MgAl2O4 [Fd-3m], spinel structure, in tension along [111], other stresses relaxed / r2SCAN / strain energy (at 15% tensile strain): 214.3 meV/atom / strain energy (at 17.5% tensile strain): 278.9 meV/atom / strain energy (at 20% tensile strain): 344.9 meV/atom / strain energy (at 22.5% tensile strain): 410.4 meV/atom / strain energy (at 25% tensile strain): 475.6 meV/atom